[HSE] ordered W₀.₅Mo₀.₅O₃ [R3m, rhombohedral]: V/N = 14.0 Å^3/atom
[r²SCAN] LaNiO3 [Imma], +2.25% shear strain between [010] and [001] (remark: without LO-TO splitting): ω_max(Γ) = 606 cm⁻¹
[PET-OMAD-S (machine-learned potential)] CdScAu₂Si₂ [P-6m2, hexagonal]: V/N = 17.6 Å^3/atom
[HSE] ScAgCuIn [F-43m]: compression modulus = 94 GPa